Calculations on the (C_O + C_O) complex in monoclinic HfO2 with HSE06 (remark: C_O–C_O(+8) may not be converged; the host may rearrange around C_O–C_O(+8); the host may rearrange around C_O(+6); C_O(+6) may not be converged; a level of C_O–C_O may be missing) yield a complex binding energy (Fermi level at the host's own trapped hole's level, positive = bound) of -10.15 eV.